Task: estimate the DFT (PBE) result for a neutral Ge-on-Si antisite in WGeSi (Cmcm) (36-atom cell).
Answer: density of states N(E) averaged over approximately EF ± 0.4 eV 0.203 states/eV per atom

Task: estimate the DFT (PBEsol) result for NiAg3Cu4 (Cm).
Answer: density of states N(E) averaged over approximately EF ± 0.4 eV 0.469 states/eV per atom

Task: estimate the rev-vdW-DF2 result for L12 AuCu3.
Answer: density of states N(E) averaged over approximately EF ± 0.4 eV 0.293 states/eV per atom

Q: What does GFN1-xTB (tight binding) give for a neutral Ti vacancy (next to 5 S and 1 Se) in a sheet of Ti3S5Se (27-atom cell) (remark: doubtful: the average over energy may be far from the value at the Fermi level itself, and can even change the other way)?
A: The density of states N(E) averaged over approximately EF ± 0.4 eV is 0.364 states/eV per atom.

Q: What does MS2 give for YGa2 (P6/mmm)?
A: The density of states N(E) averaged over approximately EF ± 0.4 eV is 0.426 states/eV per atom.

Task: estimate the PBE+D3(BJ) result for a neutral Te vacancy (site 3 of 3) in Zr2SeTe3 (P3m1) (24-atom cell).
Answer: density of states N(E) averaged over approximately EF ± 0.4 eV 0.441 states/eV per atom

Q: What does DFT (PBE) give for v(Hf)[0] (site 2 of 2) in Hf5N6Zr (P31m, No. 157) (36-atom cell)?
A: The density of states N(E) averaged over approximately EF ± 0.4 eV is 0.257 states/eV per atom.

Task: estimate the SCAN result for NbWC (P4/nmm).
Answer: density of states N(E) averaged over approximately EF ± 0.4 eV 0.481 states/eV per atom